Compound  Symmetry  Theory  Cell volume per atom [A^3/atom]
InSb2Te4  R-3m  r2SCAN+rVV10  31.7